Compound, Symmetry, System, Theory, Remark, Result
Zr4SeS, C2/m, -, PBEsol, -, volume per atom 20.5 Å^3/atom
ordered GaAs0.5P0.5, Pca21, 2/2 SL, HSE06, -, volume per atom 21.6 Å^3/atom
ordered Zr0.5Ti0.5Ge2, P2/c, 2/2 SL, PET-OMAD-S (machine-learned potential), -, volume per atom 16.6 Å^3/atom
BaAg2Al, Cmcm, -, PBEsol, -, volume per atom 25.0 Å^3/atom
SbTaZr2, P4/mmm, -, PBEsol, -, average DOS within approximately ±0.4 eV of the Fermi level 0.650 states/eV per atom
Mg2S2SeTeZn2, Pm, 2/2 SL, PET-OMat-S (machine-learned potential), -, volume per atom 24.9 Å^3/atom
Ti2FeRh, Fm-3m, -, r2SCAN, doubtful: it includes the strain energy of another functional's geometry, E_form -0.51 eV/atom
HgSeSn, Cmme, -, AM05, -, reflectance R at λ = 589 nm 58.77 %; refractive index at a wavelength of 589 nm 4.400; imaginary refractive index (589 nm) 3.679; refractive index at a wavelength of 193 nm 0.995; imaginary refractive index (193 nm) 1.571
GeSiY, P6/mmm, 1/1 SL, HSE12s, -, average DOS within approximately ±0.4 eV of the Fermi level 0.416 states/eV per atom
Ru2TaTi, Pmma, 1/1 SL, PBEsol, -, E_form -0.23 eV/atom
Ir2PdPt2V, C2/m, 1/1 SL, HSE06, -, volume per atom 14.2 Å^3/atom
Mg4Ta2Pd3Pt3, P4/mmm, 1 + 1 superlattice, PET-MAD-S 1.6 (machine-learned potential), -, volume per atom 15.8 Å^3/atom
ordered Nb2Se1.5S1.5, Pm, 1/1 SL, PBEsol, -, theoretical band-gap energy 0.00 eV
Ba2BrClH2O2, P3m1, 2/2 SL, r2SCAN+D3(BJ), doubtful, harmonic mean of the directional hole effective masses 5.466 m0
hcp Sn, -, -, r2SCAN, -, average DOS within approximately ±0.4 eV of the Fermi level 0.510 states/eV per atom
BaTaO3, Pm-3m, -, HSE03, -, theoretical band-gap energy 0.00 eV
Ga2S2Te, I41md, -, r2SCAN, -, median optical transition energy E_med 5.639 eV
ordered Hf0.5Zr0.5In3, I4mm, 1/1 SL, TM, doubtful: it includes the strain energy of another functional's geometry, E_form -0.26 eV/atom
Cu2HgS4Sb, I-42m, -, WC, -, E_form -0.19 eV/atom
SSc4SeZn2, Amm2, 1/1 SL, PET-MAD-S 1.6 (machine-learned potential), -, E_form -1.17 eV/atom
Ge2HfO6Zr, Pc, 2/2 SL, SevenNet-l3i5 (machine-learned potential), -, E_form -2.43 eV/atom
ordered Sn0.5Ge0.5S2, I-4, 1/1 SL, MACE-MPA-0 (machine-learned potential), -, shear modulus (VRH average) 11.03 GPa; polycrystalline Young's modulus (Hill) 27.38 GPa; maximum zone-centre phonon frequency ω_max of the modelled cell 352.8 cm^-1; Voigt-Reuss-Hill Poisson ratio ν_VRH 0.241; isotropic aggregate V_P 3.158 km s⁻¹; transverse acoustic velocity v_T in polycrystalline form 1.845 km s⁻¹
ordered Hf0.5Zr0.5O2, Pm, 3/3 SL, HLE17, doubtful, CBM effective mass 1.60 m0
LiNi3, Pm-3m, -, PBEsol, -, E_form 0.06 eV/atom